Calculated properties

We ran r2SCAN ΔSCF on r2SCAN+rVV10 geometries on a Mo atom (bonded to 6 C, and to 4 Mo of the surface) of intact adsorbed Mo(C6H6)2 on clean Mo(110) (coverage 0.89 per nm²) (remark: its lab check passed, but had no case like this; partly dissociated, with a bond stretched by over 18%; less sure for a transition metal in a compound) and found that its Mo 3d5/2 binding energy (referenced to the Fermi level, calibrated to one measured line) is 227.52 eV, its Mo 3d5/2 core-level shift with respect to the substrate line is -0.38 eV, its initial-state contribution to the Mo 3d5/2 core-level shift relative to the substrate peak is -0.29 eV and its relaxation contribution to the Mo 3d5/2 chemical shift with respect to the substrate peak is -0.09 eV.